When an O atom (bonded to 1 In, 1 Ga and 1 Zn; 2.85 Å from the defect) at an O vacancy holding one H (charge +1; as H on metal; the missing O was bonded to 1 In and 2 Ga; nearest metals Ga at 1.7 Å, In at 2.2 Å, Ga at 2.5 Å, Zn at 3.0 Å and Ga at 3.5 Å) in amorphous InGaZnO4 of low density (5.53 g/cm³) is calculated with HSE06 on r2SCAN geometries (remark: such values missed their lab check; a learned potential made the glass), the ¹⁷O QCC (C_Q) is -4.59 MHz.